When orthorhombic WMo2Si6 (space group C222, orthorhombic) is calculated with PET-OMAD-S (machine-learned potential), the lowest optical phonon at the zone centre (negative if imaginary) is 159.9 cm⁻¹.
We ran DFT-PBEsol on tetragonal RbMg2AsSe (space group I-4m2, tetragonal) (under biaxial strain of -1.5% in the (001) plane) and found that its lowest optical phonon at the zone centre (negative if imaginary) is 25.56 cm⁻¹.
We ran DFT-PBEsol on trigonal YScAlN3 (space group P3m1, trigonal) (under biaxial strain of +1% in the (0001) plane) and found that its lowest optical phonon at the zone centre (negative if imaginary) is 144.9 cm⁻¹.
When rhombohedral Zn2SnGeO6 (space group R3, rhombohedral) is calculated with rigid-ion Morse (force field), the lowest optical phonon at the zone centre (negative if imaginary) is 133.8 cm⁻¹.